AM05 gives the Co-Ru-Al compound Co2RuAl3 [P-3m1] a D(E) averaged from about 0.4 eV below to about 0.4 eV above E_F of 0.355 states/eV per atom and an E_mix (ref. RuAl and CoAl, both Pm-3m) of -11.96 meV atom⁻¹. PBE+D3(BJ) gives an atomically thin sheet of HfZrSe2Te2 [Pm] (1-layer-thick film) a work function φ of 4.81 eV.